First-principles data

[r2SCAN + Landauer transport] Ni at the Σ5 (001) twist grain boundary in fcc Cu, substituting for Cu, 3.13 solute atoms per nm² (remark: this method missed its lab check on pure metals' clean boundaries; the solute hardly binds there; the solute's site lies off the boundary plane; may not be converged): additional specific resistance due to the solute = 0.040 fΩ m², specific resistance = 0.198 fΩ m², electron reflection coefficient R (mean) = 18.0 %, Landauer G/A = 0.9080 ×10¹⁵ S/m²
[r2SCAN + Landauer transport] Co-doped Σ9 (221)[1-10] symmetric tilt grain boundary in fcc Ir, sitting substitutionally on Ir positions, solute excess counted as 4.51 solute atoms per nm² (remark: this method missed its lab check on pure metals' clean boundaries; the functionals differ widely on the added resistance; what a magnetic solute adds depends strongly on the functional; may not be converged): additional specific resistance due to the solute = 0.228 fΩ m², specific resistance = 0.863 fΩ m², electron reflection coefficient R (mean) = 62.8 %, Landauer G/A = 0.7277 ×10¹⁵ S/m²
[PBEsol+SOC + Landauer transport] Zn impurity at the bcc W Σ5 (310)[001] symmetric tilt GB, sitting substitutionally on W positions, solute excess counted as 1.26 solute atoms per nm² (remark: the same calculation in r2SCAN missed its lab check on pure metals' clean boundaries; may not be converged): additional specific resistance due to the solute = 0.21 fΩ m², specific resistance = 1.45 fΩ m², electron reflection coefficient R (mean) = 53.9 %, Landauer G/A = 0.3716 ×10¹⁵ S/m²